DFT results

DFT-PBEsol predicts that a (11-20)-oriented surface of ZnPtSr (space group P6_3/mmc) (8.7 Å film) has a surface energy of 0.96 J/m2. r2SCAN+SOC predicts that the neutral argon interstitial in In7MgSr2 (space group P-4m2) (30-atom cell) has a density of states within about 0.4 eV of the Fermi level of 0.253 states/eV per atom. PBEsol+DMFT gives Ni substituting for Co in TaCo2Al (space group Fm-3m) (1 in 16) a largest lasting moment of a d shell in the paramagnet of 0.514 μB and a largest instantaneous moment of a d shell of 1.463 μB. HSE06+D3(BJ) gives NbSn2PtTe4Se4 (space group P2/m) a density of states within about 0.4 eV of the Fermi level of 0.284 states/eV per atom. r2SCAN+rVV10 predicts that substitutional iron on the manganese site in Mn2Ti (space group Fd-3m) (1 in 16) (remark: doubtful) has a density of states within about 0.4 eV of the Fermi level of 0.698 states/eV per atom, a spin polarisation near the Fermi level of 3.31 %, a net spin moment of the cell of 17.02 μB and a largest spin moment on one atom of 2.641 μB. DD-RSH-CAM predicts that Rb4Li4SeSTe2 (space group I4mm) has a theoretical band gap of 3.92 eV. DFT (LDA) predicts that substitutional gold on the cobalt site (12-fold site) in Co7Ti4Ge3Si3 (space group R3m) (1 in 14) (remark: doubtful: it includes the strain energy of another functional's geometry) has a substitution energy of 1.87 eV. rev-vdW-DF2 gives a (100)-oriented surface of NbHf2CN2 (space group I4mm) (9.5 Å film) a density of states within about 0.2 eV of the Fermi level of 0.456 states/eV per atom. DFT-r2SCAN gives a (100)-oriented surface of ordered W0.8Mo0.2 (space group I4/m) (3.5 Å film) a mean distance to the nearest neighbour of 2.488 Å, a distance between the film's outermost nuclei of 2.040 Å and a shortest distance between two atoms of 2.442 Å. DFT-r2SCAN predicts that SnAl2Ag9 (space group P4/mmm) has a lattice constant a of 4.157 Å and a lattice constant c of 12.07 Å. MS0 predicts that a (110)-oriented surface of Sn2PbS2Se (space group Cmc2_1) (17.0 Å film) (remark: doubtful: it includes the strain energy of another functional's geometry) has a surface energy of 0.05 J/m2. DFT-r2SCAN gives GaCoRuV (space group F-43m) a volume of 12.7 Å³/atom. DFT-HSE06 gives a neutral germanium interstitial in GeSi3C3Sn (space group P3m1) (48-atom cell) (remark: doubtful: the cells may differ in a second way, such as a distortion that only some of them made, so their differences needn't come from the stated change) a density of states within about 0.4 eV of the Fermi level of 0.082 states/eV per atom. HSE06@PBE gives Hf3Si3N8 (space group C2) a theoretical widest gap near the Fermi level of 3.062 eV and a theoretical gap between filled and empty levels of 3.062 eV. DFT-r2SCAN gives a neutral fluorine-site vacancy (site 1 of 2) in Fr2AsOF5 (space group I4mm) (36-atom cell, from the pure elements) a defect formation energy of 4.23 eV. In the lab, CoAl (B2, Pm-3m) shows a density of 6.14 g/cm³ (from lattice parameters). DFT-PBEsol gives cobalt monoaluminide (space group P2_13) a lattice constant a of 4.544 Å, a density of 6.084 g/cm³, a mean distance to the nearest neighbour of 2.357 Å and a shortest distance between two atoms of 2.357 Å. DFT-PBEsol gives TaNb2AlB8 (space group P6/mmm) a density of states within about 0.4 eV of the Fermi level of 0.244 states/eV per atom. DFT-PBEsol gives a neutral Hf-on-Pd antisite (site 4 of 4) in Hf2Pd9Sn (space group P4/mmm) (24-atom cell) a density of states within about 0.4 eV of the Fermi level of 0.357 states/eV per atom. r2SCAN+rVV10 gives substitutional barium on the calcium site in Sc4MgCaO8 (space group R3m) (1 in 4) a substitution energy of 3.32 eV. DFT-PBEsol predicts that a (010)-oriented surface of Cs2GeSeTe (space group P2_1/m) (8.8 Å film) has a surface energy of 0.17 J/m2. HSE06@PBE gives a two-dimensional (2D) nanosheet of ordered GaSe0.75S0.25 (space group Cm) (2 layers) a theoretical smallest direct gap of 2.512 eV. DFT-PBEsol gives a (110)-oriented surface of CuSc3O (space group Cmcm) (6.3 Å film) a density of states within about 0.2 eV of the Fermi level of 0.863 states/eV per atom. mBEEF gives a neutral Cd-on-Te antisite (site 7 of 7) in Cd6ZnTe7 (space group R3m) (42-atom cell, from the pure elements) (remark: doubtful: it includes the strain energy of another functional's geometry) a defect formation energy of 3.28 eV. optB86b-vdW gives palladium ditelluride (space group Pnma) a density of states within about 0.4 eV of the Fermi level of 0.459 states/eV per atom.